DFT results

Q: What does r²SCAN give for an O atom (bonded to 1 Ga and 3 Zn; 3.73 Å from the defect) at an O vacancy (charge +2; the missing O was bonded to 2 In and 2 Zn; nearest metals In at 2.0 Å, Zn at 2.4 Å, In at 2.5 Å, Zn at 3.2 Å and Zn at 3.3 Å) in In-Ga-Zn oxide (amorphous, 1:1:2 metal atomic ratio) (remark: such values missed their lab check; a learned potential made the glass; includes a lasting rearrangement of the glass; the sign means little, as η is near 1)?
A: The oxygen-17 quadrupolar coupling C_Q is -2.98 MHz and the electric-field-gradient (EFG) asymmetry η is 0.99.

Q: What does r²SCAN give for an ordered alloy with B substituting for 1 of 16 Ge atoms in Ge in Fd3̄m, No. 227 (Ge₁₅B (F4̄3m), uncharged cell, stretched in the [111] direction with all other strains free to relax)?
A: The strain energy at 1% tensile strain is 1.0 meV atom⁻¹, the strain energy at 2.5% tensile strain is 6.1 meV atom⁻¹, the strain energy at 5% tensile strain is 23.4 meV atom⁻¹, the strain energy at 7.5% tensile strain is 50.8 meV atom⁻¹, the strain energy at 10% tensile strain is 86.8 meV atom⁻¹ and the strain energy at 12.5% tensile strain is 129.2 meV atom⁻¹.

Task: estimate the r²SCAN result for a Ga atom (neighbours O at 1.83, 1.83 and 1.88 Å; H at 1.55 Å; nearest metal Zn at 2.90 Å; 1.55 Å from the defect) at an O vacancy holding one H (charge -1; as H on metal; the missing O was bonded to 1 In, 1 Ga and 2 Zn; nearest metals Ga at 2.0 Å, In at 2.1 Å, Zn at 2.3 Å, Zn at 2.4 Å and In at 3.6 Å) in amorphous InGaZnO4 (remark: not checked against measurements; a learned potential made the glass; it may ionize in a larger cell; metals trap two of the electrons, and in HSE06 such forms are almost never as stable as charge +1; without the cell's charged background, about 0.2 eV higher per unit of positive charge; with the core hole its sign may differ).
Answer: initial-state ΔBE(Ga 1s) vs. the Ga mean in the defect-free film 0.07 eV and defect-induced initial-state shift in the Ga 1s binding energy of the same atom -0.14 eV

Task: estimate the r²SCAN ΔSCF on r²SCAN+rVV10 geometries result for a surface Mo atom (bonded to 10 Mo, and to Cl of the adsorbate; level with the adsorbate-free surface's top heavy atom; one of 4 alike) beside reacted AlCl3 (split into AlCl (on Mo) and 2 × Cl (on Mo)) on pristine Mo(110) (coverage = 0.89/nm2) (remark: its lab check passed, but had no case like this; other products may be lower).
Answer: Mo 3d5/2 binding energy (referenced to the Fermi level, calibrated to one measured line) 227.75 eV, molybdenum 3d5/2 core-electron binding energy shift (ΔCEBE) from the same level in the substrate -0.15 eV, initial-state term of ΔEB(Mo 3d5/2) relative to the substrate line 0.00 eV and screening component of the substrate-referenced molybdenum 3d5/2 binding-energy shift -0.15 eV

Task: estimate the PBEsol ΔSCF on r²SCAN+rVV10 geometries result for a surface O atom (bonded to 2 Zr, and to Hf of the adsorbate; 0.1 Å above the adsorbate-free surface's top heavy atom) beside the adsorbed product of the step HfCl4 → HfCl3* + Cl* on clean (1̄11) face of ZrO₂ in the monoclinic phase (coverage = 0.75/nm2) (remark: its lab check passed, but had no case like this; the product may have lower forms).
Answer: EB(O 1s) (adsorbate-free surface E_vac = 0, calibrated to one experimental line) 535.55 eV and oxygen 1s core-electron binding energy shift (ΔCEBE) from the same level in the substrate 0.21 eV

Task: estimate the GGA-PBEsol result for a 5-atom Cu cluster on β-Si3N4(0001) with 6.0 Si-H and 6.0 NH per nm² (lowest form found, unreacted with the surface) (remark: the same calculation in r2SCAN+rVV10 missed its lab check; rests on an intact structure that is metastable against reacting with the surface).
Answer: energy gain per atom on clustering of isolated adatoms (positive if clustering is favorable) 1.36 eV, adatom detachment energy (one atom, final state an isolated adatom) 1.59 eV, formation energy per metal atom (reference: bulk metal) 1.77 eV, per-atom atomisation energy of the adsorbed cluster into gas-phase atoms, leaving the clean slab 2.31 eV and fragmentation energy into adsorbed clusters of 3 and 2 atoms 1.51 eV

Q: What does scalar-relativistic r²SCAN give for an isolated pair of neutral V and Os atoms (lowest electronic state found, head-on collision, by centre-of-mass energy) (remark: not checked against measurements)?
A: The classical turning point at 300 eV is 0.842 Å, the classical turning point at 1000 eV is 0.632 Å and the classical turning point at 3000 eV is 0.4543 Å.

Task: estimate the PBEsol on HSE06 geometries result for Hfᵢ in baddeleyite-type HfO₂ (charge +3, spin 1/2, about C1 symmetry, nucleus: O with 4 Hf at 2.04 to 2.22 Å, 2.04 Å from the atom with the most spin).
Answer: ¹⁷O isotropic hyperfine coupling constant 0.56 MHz, axial component of the ¹⁷O hyperfine tensor, (A∥ − A_iso)/2 -4.05 MHz and atomic spin population (Voronoi partitioning) 0.037 electrons